First-principles data

Within LDA, orthorhombic Ru₂ZrN (Cmmm) is found to have a density of states within about 0.2 eV of the Fermi energy of 0.675 states/eV per atom.
Within HSE, tetragonal Mg₂CuAu₄ (I4/mmm) (remark: doubtful) is found to have a density of states within about 0.2 eV of the Fermi energy of 0.303 states/eV per atom.
Within BEEF-vdW, orthorhombic TiAl (Pnma) is found to have a density of states within about 0.2 eV of the Fermi energy of 0.637 states/eV per atom and a ΔE relative to P4/mmm of 26.94 meV atom⁻¹.
Within r²SCAN, tetragonal CaIr₂Al₃ (P4/mmm) is found to have a density of states within about 0.2 eV of the Fermi energy of 0.235 states/eV per atom.
Within MS2, tetragonal TaPt (P4/mmm) is found to have a density of states within about 0.2 eV of the Fermi energy of 0.535 states/eV per atom and a mean Fermi speed of 6.382 10⁵ m/s.
Within rSCAN, tetragonal CaSc₂Au₃ (P4/mmm) (cell parameters taken from CaY₂Au₃) is found to have a density of states within about 0.2 eV of the Fermi energy of 0.722 states/eV per atom.
Within mBEEF, NiRu (Pm-3m) (on the lattice of NiMn) is found to have a density of states within about 0.2 eV of the Fermi energy of 1.067 states/eV per atom, a mean Fermi speed of 4.807 10⁵ m/s and a largest on-site spin moment of 0.000 μB.
Within GGA-PBEsol, PtAlO2 (R-3m) is found to have a density of states within about 0.2 eV of the Fermi energy of 0.141 states/eV per atom, a Voigt–Reuss–Hill shear modulus of 116.7 GPa, a Young's modulus (Voigt–Reuss–Hill average) of 300.3 GPa, an elastic constant C11 of 388.1 GPa, an elastic constant C12 of 136.7 GPa and an elastic constant C13 of 98.13 GPa.
tetragonal Nb₇Au (P4/mmm) (at 4 gigapascals) was studied in optPBE-vdW, where its density of states within about 0.2 eV of the Fermi energy equals 0.909 states/eV per atom.
Within r²SCAN, hexagonal GaSi₅ (P6̄m2) (cell parameters taken from GaAl₅) is found to have a density of states within about 0.2 eV of the Fermi energy of 0.414 states/eV per atom, an intraband plasma frequency ω_p (isotropic average) of 12.60 eV, a free-carrier plasma energy in the ab plane of 13.91 eV, a free-carrier plasma energy in the c direction of 9.469 eV, a product of resistivity and electron mean free path, averaged over directions of 5.063 10⁻¹⁶ Ω m² and an in-plane ρλ product of 4.301 10⁻¹⁶ Ω m².
Lu2BiTe (R-3m) was studied in GGA-PBEsol, where its density of states within about 0.2 eV of the Fermi energy equals 0.399 states/eV per atom, its mean Fermi speed equals 6.493 10⁵ m/s, its Voigt–Reuss–Hill shear modulus equals 34.88 GPa, its Young's modulus (Voigt–Reuss–Hill average) equals 88.98 GPa, its elastic constant C11 equals 110.9 GPa and its elastic constant C12 equals 34.01 GPa.
rhombohedral ScInC (R3̄m) (cell parameters taken from ScInO) was studied in r²SCAN, where its density of states within about 0.2 eV of the Fermi energy equals 0.466 states/eV per atom, its intraband plasma frequency ω_p (isotropic average) equals 4.784 eV, its free-carrier plasma energy in the ab plane equals 5.250 eV, its free-carrier plasma energy in the c direction equals 3.679 eV, its product of resistivity and electron mean free path, averaged over directions equals 13.39 10⁻¹⁶ Ω m² and its in-plane ρλ product equals 11.17 10⁻¹⁶ Ω m².